transition-state theory on optB88-vdW//r2SCAN+rVV10 run on amorphous SiO₂ with 4.1 OH/nm², H2O adsorbed on a full inhibitor layer of (dimethylamino)dimethyl(octyl)silane (bound by SiMe2(nOct)(NMe2) + H* → SiC10H23* + C2H7N; 2.8 per nm²), 1.45 nm² of surface per supercell (remark: r2SCAN+rVV10 missed its lab check on layers' densities and losses; one patch of a glass that a learned potential made; the reference surface relaxed to a lower form; the slab has a lower form) finished: Arrhenius activation energy of molecular desorption (250 °C) = 0.30 eV, log10 of the rate constant of molecular desorption in s⁻¹ (150 °C) = 11.4, log10 of the rate constant of molecular desorption in s⁻¹ (250 °C) = 12.1, log10 of the rate constant of molecular desorption in s⁻¹ (350 °C) = 12.5, log10 of the rate constant of molecular desorption in s⁻¹ (450 °C) = 12.8
transition-state theory on rev-vdW-DF2//r2SCAN+rVV10 run on bare W(110), (cyclopentadienyl)tris(dimethylamido)hafnium adsorbed on a full inhibitor layer of benzenethiol (bound by PhSH → C6H5S* + ½ H2; 2.0 per nm²), less one molecule per cell,, 1.48 nm² cell (remark: not checked against measurements; with estimated vibrations) finished: Arrhenius activation energy of molecular desorption (250 °C) = 2.08 eV, log10 of the rate constant of molecular desorption in s⁻¹ (150 °C) = -0.8, log10 of the rate constant of molecular desorption in s⁻¹ (250 °C) = 3.9, log10 of the rate constant of molecular desorption in s⁻¹ (350 °C) = 7.1
transition-state theory on optB88-vdW//r2SCAN+rVV10 run on Ru(0001) (clean surface), bis(cyclopentadienyl)cobalt adsorbed on a full inhibitor layer of aniline (bound by aniline → C6H6N* + ½ H2; 1.9 per nm²), 1.57 nm² of surface per supercell (remark: not checked against measurements; with estimated vibrations) finished: Arrhenius activation energy of molecular desorption (250 °C) = 1.02 eV, log10 of the rate constant of molecular desorption in s⁻¹ (150 °C) = 4.3, log10 of the rate constant of molecular desorption in s⁻¹ (250 °C) = 6.7, log10 of the rate constant of molecular desorption in s⁻¹ (350 °C) = 8.2
transition-state theory on HSE06-D3(BJ)//r2SCAN+rVV10 run on aminated m-HfO₂(001) with 3.8 bridging NH₂/nm² and 3.8 bridging OH/nm², MoO2Cl2 adsorbed on a full inhibitor layer of aniline (bound by aniline + NH2* → C6H6N* + NH3; 3.8 per nm²), less one molecule per cell,, 1.06 nm² of surface per supercell (remark: not checked against measurements; the slab has a lower form; with estimated vibrations) finished: Arrhenius activation energy of molecular desorption (400 °C) = 1.65 eV, log10 of the rate constant of molecular desorption in s⁻¹ (250 °C) = 2.7, log10 of the rate constant of molecular desorption in s⁻¹ (400 °C) = 6.3, log10 of the rate constant of molecular desorption in s⁻¹ (550 °C) = 8.5